Calculated properties

We ran PBE0-D3(BJ) on gaseous MoO2I2 and found that its dipole moment is 1.80 D, its HOMO energy is -8.28 eV, its computed HOMO-LUMO gap is 4.35 eV, its zero-point energy is 21.2 kJ/mol, its standard entropy at 298 K is 374 J/(mol K) and its harmonic wavenumber of the strongest infrared band is 1023 cm-1.
We ran ωB97M-V without VV10//ωB97X-D3(BJ) on gaseous Si(CH2SiMe3)(OMe)3 (name: trimethoxy(trimethylsilylmethyl)silane) and found that its dipole moment is 1.12 D.
When a neutral Ti atom interacting with a neutral Au atom in vacuum (μ < 0 if Au is δ−, lowest-energy electronic solution found) is calculated with scalar-relativistic r2SCAN, the dipole moment (1.3 Å apart) is -4.72 D, the dipole moment (1.4 Å apart) is -1.57 D, the dipole moment (1.5 Å apart) is -1.96 D, the dipole moment (1.6 Å apart) is 0.30 D, the dipole moment (1.8 Å apart) is -0.83 D and the dipole moment (2 Å apart) is -0.97 D.
We ran PBE0-D3(BJ) on gaseous AsH2Ph and found that its dipole moment is 1.00 D, its HOMO energy is -7.38 eV, its computed HOMO-LUMO gap is 6.62 eV, its zero-point energy is 279.4 kJ/mol, its standard entropy at 298 K is 352 J/(mol K) and its harmonic wavenumber of the strongest infrared band is 2186 cm-1.
We ran ωB97X-D3(BJ) on gaseous Rh(CH3)(PF3)2 and found that its dipole moment is 2.17 D.
We ran scalar-relativistic r2SCAN on a neutral Al atom interacting with a neutral V atom in vacuum (μ < 0 if V is δ−, lowest-energy electronic solution found) and found that its dipole moment (0.15 Å apart) is -2.82 D, its dipole moment (0.2 Å apart) is 0.83 D, its dipole moment (0.25 Å apart) is 1.27 D, its dipole moment (0.3 Å apart) is 1.25 D, its dipole moment (0.35 Å apart) is 5.06 D and its dipole moment (0.4 Å apart) is 5.10 D.
We ran scalar-relativistic r2SCAN on an isolated pair of neutral Kr and Os atoms (lowest electronic state found, positive if the Os end is positive) and found that its dipole moment (0.8 Å apart) is -1.34 D, its dipole moment (0.9 Å apart) is -0.44 D, its dipole moment (1 Å apart) is -0.91 D, its dipole moment (1.1 Å apart) is -0.71 D, its dipole moment (1.2 Å apart) is -0.29 D and its dipole moment (1.3 Å apart) is -0.14 D.
When gaseous Ru(Si(OH)3)Cp is calculated with ωB97X-D3(BJ), the dipole moment is 1.32 D.